Simulation summary

compound & symmetry & system & method & remark & result \\
\hline
FrNaTe & P4/nmm & - & HSE06 & - & calculated band gap 2.40 eV \\
Cu$_{2}$TeF$_{6}$ & P-31m & - & PBEsol & doubtful: the cell is unstable against strain in DFT & elastic constant C11 86.65 GPa; elastic constant C12 72.28 GPa; elastic constant C13 84.59 GPa; elastic constant C33 121.6 GPa; elastic constant C44 -26.03 GPa \\
ordered Mo$_{3}$Sn$_{0.5}$Ge$_{0.5}$ & Pm-3 & - & rMS-RPBEl & - & density of states within about 0.4 eV of the Fermi level 0.518 states/eV per atom \\
Mg4Si3GeN8 & P1 & +2.4% uniaxial strain along [010] & r²SCAN & - & energy relative to the unstrained cell 4.873 meV/atom; uniaxial stress, positive in tension 6.053 GPa \\